| Formula | Symmetry | Case | Theory | Remark | Electron work function [eV] | experiment |
|---|---|---|---|---|---|---|
| NaPRb2(10-10) surface | P63/mmc | 18.2 Å film | r2SCAN+SOC | - | 2.23 | - |
| RuTi2(100) surface | I4/mmm | 7.6 Å film | hybrid DFT (HSE06) | - | 3.36 | - |
| Pd4BiAs3 | Imm2 | (010) surface, 12.0 Å film | DFT (r2SCAN) | - | 5.08 | - |
| Al3Ga7(100) surface | C2/m | 22.2 Å film | hybrid DFT (HSE06) | doubtful | 4.13 | - |
| LaRh2Si2 | I4/mmm | (100) surface, 6.1 Å film | WC | - | 4.06 | - |
| AsGe2Pd6(10-10) surface | P-62m | 11.9 Å film | rMS-RPBEl | - | 4.49 | - |
| AgPt(10-10) surface | P-3m1 | 9.6 Å film | r2SCAN+SOC | doubtful: the cells may differ in a second way, such as a distortion that only some of them made, so their differences needn't come from the stated change | 4.93 | - |
| AlMgNiRu(110) surface | F-43m | 4.2 Å film | optB88-vdW | - | 3.74 | - |
| OSc2 | - | (101)-oriented film, about 12 Å thick, with Ga for the outermost Sc | DFT (r2SCAN) | - | 3.46 | - |
| GdRhSi | Pnma | (110) surface, 7.3 Å film | hybrid DFT (HSE06) | - | 3.52 | - |
| hcp barium(10-10) surface | P63/mmc | 11.3 Å film | HSE03 | - | 2.40 | Ba (Im-3m): work function 2.51 eV (average of reported values) |
| Ti3Mo5 | C2/m | (010) surface, 11.2 Å film | DFT-PBEsol | - | 4.62 | - |
| GeRh2 | - | (100)-oriented film, about 11 Å thick, with Ir for the outermost Rh | optB86b-vdW | - | 4.89 | - |
| Mo5Nb4Ta(110) surface | P4/mmm | 4.5 Å film | r2SCAN+SOC | - | 4.44 | - |
| CV2 | - | (110) film, about 7 Å thick, with Ti for the outermost V | hybrid DFT (HSE06) | - | 2.71 | - |
| S3Zr2(010) surface | C2/m | 21.4 Å film | BEEF-vdW | - | 4.42 | - |